Simulation summary

Formula; System; Theory; Remark; Result
gas-phase atomization of IrS to Ir + S; -; PBE0-D3(BJ)//ωB97X-D3(BJ); "not checked against measurements; includes a large, rough spin-orbit shift"; dissociation energy at 0 K 4.21 eV
amorphous In-Ga-Zn oxide (In:Ga:Zn = 5:1:3); "O atom (bonded to 1 In and 3 Zn; 2.95 Å from the defect) at interstitial H (charge +1; as a hydroxyl; nearest metals Zn at 2.6 Å, In at 2.8 Å, Zn at 2.8 Å, In at 2.9 Å and Ga at 3.0 Å)"; r2SCAN meta-GGA; "such values missed their lab check; a learned potential made the glass; includes a lasting rearrangement of the glass"; "¹⁷O quadrupole coupling C_Q (eQV_zz/h) 1.80 MHz; quadrupolar asymmetry parameter ηQ 0.83"